First-principles data

DFT-HSE06 run on interstitial H near the Al₂O₃–InAs(001) interface (In-terminated InAs), 7.1 Å into the InAs from interface 1, the upper cation-terminated (001) face of InAs against Al2O3, bonded to 1 As at charge +1, bonded to 1 In at charge -1 (remark: one site in one model; one charge is only metastable; its depth differs with its charge; this method missed its lab check; includes rebonding) finished: ΔQ = (Σ mi ΔR_i²)^½ between charge states 0 and -1 = 10.3 amu^½ Å
HISS run on alpha-quartz SiO₂ (P3₂21), aluminum-hydrogen pair (Al_Si–Hᵢ), μ_tot(q = -1) = 1 μB, μ_tot(q = -2) = 0 μB (remark: one charge is never the lowest (negative U); the pair isn't bound at some charges) finished: ΔQ in the one-dimensional configuration coordinate diagram (-1/-2) = 4.51 amu^½ Å, maximum displacement of any atom between the q = -1 and q = -2 geometries = 1.26 Å
DD-r2SCAN run on ZnO, zinc-site platinum (Pt_Zn), N↑ − N↓ equivalent to 0 μB at q = 0 and 1 μB at q = -1, higher-lying local minimum at q = 0 finished: ΔQ in the one-dimensional configuration coordinate diagram (0/-1) = 3.29 amu^½ Å, maximum displacement of any atom between the q = 0 and q = -1 geometries = 0.24 Å
HISS run on 4H-SiC (P63mc), C on Si's site next to F on C's site, on the hexagonal site of Si and the quasi-cubic site of C, net spin 1 μB at charge 0 and 0 μB at charge -1 finished: ΔQ in the one-dimensional configuration coordinate diagram (0/-1) = 1.23 amu^½ Å, maximum displacement of any atom between the q = 0 and q = -1 geometries = 0.25 Å
DD-r2SCAN run on rutile GeO2 (P42/mnm), Cr on Ge's site, net spin 1 μB at charge +1 and 2 μB at charge 0 finished: ΔQ in the one-dimensional configuration coordinate diagram (+1/0) = 0.94 amu^½ Å, maximum displacement of any atom between the q = +1 and q = 0 geometries = 0.06 Å
DFT-HSE06 run on H_i near the amorphous-Al₂O₃/β-Ga₂O₃(-201) heterointerface, 0.2 Å into the β-Ga2O3 from interface 1, bonded to 1 O at charge +1, bonded to 3 Al at charge -1 (remark: one site in one model; one charge is only metastable; its depth differs with its charge; this method missed its lab check; includes rebonding) finished: ΔQ = (Σ mi ΔR_i²)^½ between charge states +1 and -1 = 6.2 amu^½ Å
HISS run on ZrSiO₄ (I4₁/amd), silicon vacancy defect (Vac_Si), N↑ − N↓ equivalent to 1 μB at q = -1 and 0 μB at q = -2, higher-lying local minimum at q = -2 (remark: one charge is never the lowest (negative U)) finished: ΔQ in the one-dimensional configuration coordinate diagram (-1/-2) = 6.30 amu^½ Å, maximum displacement of any atom between the q = -1 and q = -2 geometries = 0.75 Å
DD-r2SCAN run on ordered Hf₀.₅Zr₀.₅O₂ (Pc), hafnium-site iron (Fe_Hf), μ_tot(q = +1) = 5 μB, μ_tot(q = 0) = 6 μB (remark: the same atoms are lower as another defect; the spin is unsure) finished: ΔQ in the one-dimensional configuration coordinate diagram (+1/0) = 2.75 amu^½ Å, maximum displacement of any atom between the q = +1 and q = 0 geometries = 0.22 Å
HISS run on cubic diamond (C), boron interstitial (Bᵢ), μ_tot(q = 0) = 1 μB, μ_tot(q = -1) = 0 μB (remark: the same atoms are lower as another defect; may be a broken-symmetry spin state; it has rearranged away from the named sites) finished: ΔQ in the one-dimensional configuration coordinate diagram (0/-1) = 1.15 amu^½ Å, maximum displacement of any atom between the q = 0 and q = -1 geometries = 0.17 Å
DFT-r2SCAN run on wurtzite GaN (P63mc), interstitial Ta, net spin 1 μB at charge +2 and 0 μB at charge +1, in a metastable form at charge +2 (remark: the same atoms are lower as another defect) finished: ΔQ in the one-dimensional configuration coordinate diagram (+2/+1) = 6.25 amu^½ Å, maximum displacement of any atom between the q = +2 and q = +1 geometries = 0.42 Å
DD-r2SCAN run on beta-Ga₂O₃, gallium-site gold (Au_Ga), Ga site type: 6 × O at mean 2.00 Å, spin polarization 0 μB at q = 0 and 1 μB at q = -1 finished: ΔQ in the one-dimensional configuration coordinate diagram (0/-1) = 2.53 amu^½ Å, maximum displacement of any atom between the q = 0 and q = -1 geometries = 0.22 Å
DD-r2SCAN run on cubic Y₂O₃, yttrium-site copper (Cu_Y), Y site surrounded by 6 O atoms averaging 2.28 Å away, m_tot(q = 0) = 2 μB, m_tot(q = -1) = 1 μB, q = -1 not in its ground-state configuration finished: ΔQ in the one-dimensional configuration coordinate diagram (0/-1) = 3.00 amu^½ Å, maximum displacement of any atom between the q = 0 and q = -1 geometries = 0.40 Å